Formula, Symmetry, Functional, Enthalpy of formation [eV per atom]
Cu2CdSnS2Se2, Fmm2, PET-OMat-S (machine-learned potential), -0.39